| Crystal | Symmetry | Case | Functional | Remark | Result |
|---|---|---|---|---|---|
| cubic perovskite NbBaO₃ | - | gadolinium incorporated on the barium sublattice, 1 out of 8 | HSE03 | - | largest spin moment on one atom 6.796 μB |
| SrPd2Bi | R-3m | neutral Sr vacancy, 32-atom cell | r²SCAN+SOC | - | density of states within about 0.4 eV of the Fermi level 0.491 states/eV per atom |
| Nb2Fe3Co | R-3m | Ga substituting for Co, 1 in 4 | r²SCAN | - | density of states within about 0.4 eV of the Fermi level 1.009 states/eV per atom; spin polarisation near the Fermi level 20.46 %; net spin moment of the cell 33.32 μB; largest spin moment on one atom 2.564 μB |
| Ga₂In₅P₃Sb₄ | Cm, #8 | neutral native indium interstitial, 42-atom supercell | r²SCAN+D3(BJ) | doubtful | net spin moment of the cell 0.065 μB; largest spin moment on one atom 0.010 μB |
| KCN | Cc | (010) surface, 10.9 Å film | HSE12 | - | ionization energy 7.39 eV |
| ZrSc₃ (0001) | P6₃/mmc, #194 | 5.1 Å thick | HSE06 | - | calculated band gap 0.00 eV |
| Ge₃Si₁₃ | C2, #5 | - | HSEsol | - | calculated widest gap near the Fermi level 0.911 eV; calculated gap between filled and empty levels 0.911 eV |
| MoHfSi₄ | P4/mmm, #123 | - | TM | - | volume 14.4 Å³/atom |
| 6R-TaS₂ | - | tellurium incorporated on the tantalum sublattice (site 2 of 2), 1 out of 8 | optB86b-vdW | doubtful: it includes the strain energy of another functional's geometry | substitution energy 4.91 eV |
| CaLaAgSi3 | Fmmm | Sb substituting for Si (site 1 of 2), 1 in 12 | PBEsol | - | density of states within about 0.4 eV of the Fermi level 0.371 states/eV per atom |
| Sc10Ga3As3 | P-62m | Si substituting for Ga, 1 in 6 | HSE06 | - | substitution energy -0.58 eV |
| Ga₂GeO | Fdd2, #43 | - | r²SCAN | - | density of states within about 0.4 eV of the Fermi level 0.100 states/eV per atom |
| hcp Ca | P63/mmc | (0001) surface, 16.0 Å film | r²SCAN | - | mean distance to the nearest neighbour 3.914 Å; distance between the film's outermost nuclei 12.89 Å; shortest distance between two atoms 3.909 Å |
| AuCaF₄ | I4/mcm, #140 | neutral calcium-on-gold antisite, relative to the pure elements, supercell of 24 atoms | r²SCAN+D3(BJ)-ATM+SOC | - | defect formation energy -9.57 eV |
| Zn₃CdS₃Te | Cm, #8 | - | DSH | - | calculated widest gap near the Fermi level 1.564 eV; calculated gap between filled and empty levels 1.564 eV |
| L12 Rh₃Ti | - | zinc incorporated on the rhodium sublattice, 1 out of 24 | PBEsol | - | substitution energy -0.04 eV |
| AgPtO₂ | C2/m, #12 | - | r²SCAN | - | shortest distance between two atoms 2.012 Å |
| In₄GeS₃ (100) | Pmmn, #59 | 11.1 Å thick | PBEsol | - | work function 3.86 eV |
| GeSb₃Se₆ | P1, #1 | - | HSEsol | - | density of states within about 0.4 eV of the Fermi level 0.257 states/eV per atom |
| AlIn₂ScO₆ | R3, #146 | - | r²SCAN | - | lattice constant a 5.284 Å; lattice constant c 14.08 Å |
| Pd₂AsSe (001) | P2₁/c, #14 | 11.4 Å thick | r²SCAN+rVV10 | doubtful: it includes the strain energy of another functional's geometry | surface energy 1.07 J/m2 |
| Ni₃CdCs₄F₁₂ | R3̄m, #166 | neutral cesium vacancy defect (site 2 of 2), 40-atom supercell | r²SCAN | - | net spin moment of the cell 13 μB; largest spin moment on one atom 1.977 μB |
| ZnPd₄Ba₂As₃ | P4̄m2, #115 | neutral arsenic-on-palladium antisite (site 1 of 3), 30-atom supercell | HSE12s | - | density of states within about 0.4 eV of the Fermi level 0.356 states/eV per atom |
| Nb4Pd7Pt5 | Cm | - | PBEsol | - | density of states within about 0.4 eV of the Fermi level 0.541 states/eV per atom; energy of mixing from NbPt3 and NbPd3 in the Pmmn structure -31.13 meV/atom |